First-principles data

Q: What does r2SCAN+rVV10 give for the reaction C4H9S* + H* → BuSH at a full inhibitor layer of butanethiol (bound by BuSH + OH* → C4H9S* + H2O; 3.3 per nm²) on amorphous HfO2 surface with an OH density of 6.7 nm⁻² (simulation cell cross-section 1.19 nm²) (remark: one patch of a glass that a learned potential made)?
A: The H–S separation at the saddle point for the bond that forms is 1.44 Å, the d_TS(O–H) of the bond cleaved in the reaction is 1.62 Å, the shorter of the two scissile sulfur–hafnium bond distances at the transition state is 2.75 Å, the sulfur–hafnium distance in the transition state for the longer of the two such bonds broken in the reaction is 3.10 Å, the lower limit of the transition-state imaginary frequency is 110 cm^-1 and the ZPE correction to E_a is -0.10 eV.